{"formula": "copper dialuminide", "sg": "I4/mcm, no. 140", "case": "point defect In_Al", "xc": "GGA-PBEsol", "remark": "not checked against measurements", "formation energy relative to that of In's most stable site (extreme Cu-rich limit, where a native defect costs no energy) [eV]": 0.00, "formation energy relative to that of In's most stable site (extreme Al-rich limit, where a native defect costs no energy) [eV]": 0.00, "formation energy relative to that of In's most stable site (chemical potentials midway between their two extremes) [eV]": 0.00}